Calculated properties

formula; symmetry; method; density [g/cm³]; energy above competing phases [meV/atom]; cohesive energy [eV/atom]; states at Fermi level [per eV per atom]
Hf4BN2; C2/m; DFT (r2SCAN); 12.70; 61; 7.22; 0.30